DFT results

- GeO2 doped to 10^18.3 cm⁻³ with gallium and grown at 700 °C in 10^0 bar of hydrogen with the anion chemical potential a fraction 0.9 of the way from the anion-poor to the anion-rich limit: r2SCAN (remark: hydrogen from H2 or its compound with the anion, whichever gives it the lower chemical potential) Fermi energy at 300 K 0.105 eV, acceptor ionization energy EA 0.112 eV, base-10 logarithm of the compensating charge per cubic centimeter 15.56, dopant supersaturation -0.438 eV